Calculated properties

1. ligand elimination from Mo((CH3)3CN)2Cl2* to Mo((CH3)3CN)Cl2* + (CH3)3CN* on the Zn-covered (14.3 per nm²) (110) face of molybdenum, surface cell area 1.75 nm²: RPBE//rev-vdW-DF2 (remark: the barrier may be far too high, as the top wasn't joined to the reactant; no saddle, as the path falls straight to the products) barrier along the proposed path, relative to the gas-phase reactant 2.09 eV